DFT results

Mo₃Nb₂Se₁₀ (Cm, No. 8) | r2SCAN+D3(BJ) | minimum distance from Nb to its nearest neighbors: 2.529 Å | largest Nb–ligand distance in the first coordination shell: 2.615 Å
Sc2InAl2N5 (P-1) | r²SCAN | E_form: -1.34 eV atom⁻¹
P₂Te₃ (C2/m, No. 12) | r2SCAN+D3(BJ) | mass per unit volume: 5.711 g cm⁻³ | mean nearest-neighbour distance: 2.753 Å | length of lattice vector a: 6.739 Å | lattice parameter b: 3.892 Å | cell parameter along the c axis: 9.860 Å | β (conventional cell): 90.02 degrees
C10H14N4NiO10 (P-1) | HSE06 | theoretical band gap E_g: 4.11 eV
Mo₂S₄Ta (C2/m, No. 12) | r²SCAN | DOS near E_F (about ±0.2 eV): 0.312 states/eV per atom
Nb3AlN2 (P63/mmc) | PBEsol | min. optical phonon freq. at Γ (imag. as negative): 58.54 cm^-1
C₄H₄GaI₃N₂ (P1̄, No. 2), pressure: 6 GPa | rVV10 | theoretical band gap E_g: 1.76 eV
CdPb₅S₃Se₃ (P4/mmm, No. 123) | SOGGA | min. optical phonon freq. at Γ (imag. as negative): 20.23 cm^-1
SrHg2InBi (C2/m), +2% biaxial strain in the (010) plane, other dimensions held | MACE-MPA-0 (machine-learned potential) | elastic strain energy: 4.761 meV per atom | ⟨σ_∥⟩ (tension positive): 1.192 GPa
dimolybdenum carbide (Pnma, No. 62) | r²SCAN | optical reflectivity at a wavelength of 589 nm: 54.24 % | index of refraction at 589 nm: 3.534 | extinction coefficient at 589 nm: 3.215 | index of refraction at 193 nm: 1.920 | extinction coefficient at 193 nm: 2.451
MnSn₂Zr₆ (P6̄2m, No. 189), pressure: 6 GPa | HSE06 | volume per atom: 20.3 Å³/atom
CoFe₂Ni (P4/mmm, No. 123), biaxially strained by -4.5% in the (110) plane | WC | DOS near E_F (about ±0.2 eV): 1.055 states/eV per atom | mean Fermi speed: 2.561 10⁵ m/s | spin polarisation near the Fermi level: -64.40 % | largest atomic spin magnetic moment: 2.565 μB
CdSn5Te6 (C2/m), +1% biaxial strain in the (001) plane | BLYP | elastic strain energy: 1.213 meV per atom | ⟨σ_∥⟩ (tension positive): 0.552 GPa
tetragonal Mo2B (I4/mcm), -0.5% biaxial strain in the (001) plane | PET-OMat-S (machine-learned potential) | elastic strain energy: 0.734 meV per atom | ⟨σ_∥⟩ (tension positive): -1.988 GPa
Ga₂HfZn (P4/mmm, No. 123) | HSE06 | E_form: -0.43 eV atom⁻¹
barium nickel niobate (P3̄m1, No. 164) | CHGNet 0.3.0 (machine-learned potential) | volume per atom: 14.1 Å³/atom
zinc-blende mercuric oxide | rev-vdW-DF2 | mean nearest-neighbour distance: 2.279 Å | length of lattice vector a: 5.264 Å | shortest distance between mercury and a neighbouring atom: 2.279 Å
C₃PbSi (R3m, No. 160), fixed GeSiC₃ cell | rev-vdW-DF2 | DOS near E_F (about ±0.2 eV): 0.184 states/eV per atom
Al₂BaO₆Sn (P4/mmm, No. 123) | SevenNet-0 (machine-learned potential) | K_0: 171 GPa
Cs2Ag2HfSe4 (C222) | LMBJ | m_e*: 0.66 m_e
Co7Pd (P-6m2), -0.5% biaxial strain in the (10-10) plane | MACE-MPA-0 (machine-learned potential) | elastic strain energy: 0.649 meV per atom | ⟨σ_∥⟩ (tension positive): -1.814 GPa
InGa3N3Sb (Cm), +1.2% biaxial strain in the (001) plane | SevenNet-l3i5 (machine-learned potential) | volume per atom: 19.3 Å³/atom
CdMn₃Se₂Te₂ (R3m, No. 160), pressure: 1.5 GPa | r²SCAN (remark: not the ground state) | magnetic moment per atom: 1.87 Bohr magnetons per atom
Co2Mo2Si3Ge (P4mm) | RPA@r2SCAN | E_form: -0.05 eV atom⁻¹